Simulation summary

When Ta substituting for V in VAu3 (space group Pmmn) (1 in 8) is calculated with DFT-PBEsol, the density of states within about 0.4 eV of the Fermi level is 0.815 states/eV per atom, the spin polarisation near the Fermi level is 10.13 %, the net spin moment of the cell is 2.016 μB and the largest spin moment on one atom is 2.112 μB.
When neutral V_Ni in Ni2Se3 (space group R-3c) (30-atom supercell) is calculated with HSE12, the density of states within about 0.4 eV of the Fermi level is 0.387 states/eV per atom.